{"compound": "Sr₂YO₃", "space_group": "P-3m1", "system": "P-3m1 configuration, 17% heteroatomic pairs", "method": "hybrid DFT (HSE06)", "remark": "doubtful: it includes the strain energy of another functional's geometry", "energy relative to the P-3m1 order with 33% unlike pairs [meV/atom]": 2.936}
{"compound": "BaSn₂Te₃", "space_group": "P-3m1", "system": "P-3m1 configuration, 17% heteroatomic pairs", "method": "DFT (r2SCAN)", "energy relative to the P-3m1 order with 33% unlike pairs [meV/atom]": -12.64}
{"compound": "Ba₃OS₂", "space_group": "P-3m1", "system": "P3m1 configuration, 33% heteroatomic pairs", "method": "DFT (r2SCAN)", "energy relative to the P-3m1 order with 33% unlike pairs [meV/atom]": 0.000}